Calculated properties

- marcasite-type osmium diantimonide, temperature: 300, grain: 50: Boltzmann equation in r2SCAN mean lattice thermal conductivity at 300 K by the Boltzmann equation in r2SCAN 25.48 W/(m K), lattice thermal conductivity in r2SCAN at 300 K in grains of 50 nm 10.5 W/(m K)
- tantalum dioxybromide (No. 63): Boltzmann equation in r2SCAN+rVV10 mean lattice thermal conductivity at 300 K by the Boltzmann equation in r2SCAN 7.94 W/(m K), lattice thermal conductivity in its worst direction at 300 K by the Boltzmann equation in r2SCAN 1.07 W/(m K), share of the lattice thermal conductivity that is tunnelling between modes at 300 K by the Boltzmann equation in r2SCAN 3 %, mean width of the phonons, as a share of their frequency, in r2SCAN with dispersion forces at 300 K 2.9 %, ratio of the lattice thermal conductivity in r2SCAN with dispersion forces at 300 K in the best direction to that in the worst 10.8
- MgGe(PO4)2 (No. 12), temperature: 300: Boltzmann equation in r2SCAN mean lattice thermal conductivity at 300 K by the Boltzmann equation in r2SCAN 10.22 W/(m K)
- NaTa(BO3)2 (No. 163), temperature: 300: Boltzmann equation in r2SCAN mean lattice thermal conductivity at 300 K by the Boltzmann equation in r2SCAN 5.24 W/(m K)
- GaZrS3 (No. 160): Boltzmann equation in r2SCAN+rVV10 mean lattice thermal conductivity at 300 K by the Boltzmann equation in r2SCAN 12.30 W/(m K), share of the lattice thermal conductivity that is tunnelling between modes at 300 K by the Boltzmann equation in r2SCAN 1 %, mean width of the phonons, as a share of their frequency, in r2SCAN with dispersion forces at 300 K 2.4 %
- Ba2CdAs2 (Ibam), temperature: 300: Boltzmann equation in r2SCAN+rVV10 mean lattice thermal conductivity at 300 K by the Boltzmann equation in r2SCAN 1.16 W/(m K)
- PbGa2S4 (No. 66), temperature: 300: Boltzmann equation in r2SCAN mean lattice thermal conductivity at 300 K by the Boltzmann equation in r2SCAN 1.01 W/(m K)
- double perovskite Ca2GaTaO6, temperature: 300, grain: 20: Boltzmann equation in r2SCAN mean lattice thermal conductivity at 300 K by the Boltzmann equation in r2SCAN 5.60 W/(m K), lattice thermal conductivity in its worst direction at 300 K by the Boltzmann equation in r2SCAN 5.24 W/(m K), ratio of the best direction's lattice thermal conductivity to the worst's at 300 K by the Boltzmann equation in r2SCAN 1.13, mean width of the phonons, as a share of their frequency, at 300 K by the Boltzmann equation in r2SCAN 2.2 %, share of the lattice thermal conductivity that is tunnelling between modes at 300 K by the Boltzmann equation in r2SCAN 11 %, lattice thermal conductivity in r2SCAN at 300 K in grains of 20 nm 2.9 W/(m K)